* C1 Cr1 Hf1 in P3m1: AM05 net spin moment 0.20 Bohr magnetons per atom
* Mg4 Rb1 Sb3 in P4/mmm, external pressure of 2 GPa: DFT-PBEsol (remark: without LO-TO splitting) highest optical phonon frequency at Γ 284 cm^-1
* F5 Li1 O1 Rb2 Zr1 in I4mm: r2SCAN+D3(BJ)-ATM (remark: doubtful) hole eff. mass (directional harmonic avg.) 2.727 m_0
* Cu10InSn in C2/m, -2.4% biaxial strain in the (010) plane, other dimensions held: DFT (r2SCAN) mean nearest-neighbour (NN) spacing 2.497 angstrom, shortest Sn nearest-neighbour distance 2.590 angstrom, first-shell Sn bond distance (max.) 2.696 angstrom